Calculated properties

crystal	space group	system	method	remark	volume [Å³/atom]
intermetallic MgPt2In	Cmcm	-	r2SCAN	-	16.6
intermetallic WRu2Ag	Cmcm	-	PBEsol	-	14.5
CaZn3SeTe3	R3m	-0.8% biaxial strain in the (0001) plane	PBEsol	-	29.2
Au2GeSSe2	Cmc21	-	LDA	doubtful: it relaxed to a cell whose proportions differ from the given one's by over 8%	23.7